Simulation summary

Ge5Si [C2], neutral Ge vacancy (site 2 of 6), 48-atom cell, Si-rich by DFT (PBEsol) -> formation energy 2.69 eV
Sr2ZnGeN [No. 2], neutral vacancy on the Ge sublattice, 30-atom host supercell, chemical potentials taken from the elemental phases by DFT (r2SCAN) -> formation energy 0.26 eV
Pb8S3Se3Te2 [No. 6], neutral vacancy on the Se sublattice (site 1 of 3), 32-atom host supercell, chemical potentials taken from the elemental phases by DFT (r2SCAN) (remark: doubtful: the cells may differ in a second way, such as a distortion that only some of them made, so their differences needn't come from the stated change) -> formation energy 2.49 eV
Sc2PBi [R-3m], neutral P vacancy, 28-atom cell, from the pure elements by DFT (r2SCAN) -> formation energy 4.14 eV
VP2O7 [No. 1], neutral vacancy on the O sublattice (site 2 of 4), 40-atom host supercell, chemical potentials taken from the elemental phases by hybrid DFT (HSE06) -> formation energy 4.15 eV
Ir2Zn2Ga [P4/mbm], neutral Ir-on-Ga antisite, 30-atom cell, from the pure elements by DFT (r2SCAN) -> formation energy 2.22 eV
BaPdSnSi2 [No. 107], neutral Pd-on-Si antisite defect, 25-atom host supercell, chemical potentials taken from the elemental phases by DFT (r2SCAN) -> formation energy -0.16 eV
Cd2Hg3ZnSe6 [No. 156], neutral interstitial Li, 36-atom host supercell, chemical potentials taken from the elemental phases by DFT (r2SCAN) (remark: doubtful) -> formation energy -0.70 eV